With HSEsol, we obtain for ZrSe3 in P21/m a theoretical least direct gap of 1.24 eV.
With G₀W₀@r2SCAN, we obtain for SbSeI in Pnma (after r2SCAN+rVV10 structural relaxation) a theoretical least direct gap of 2.24 eV.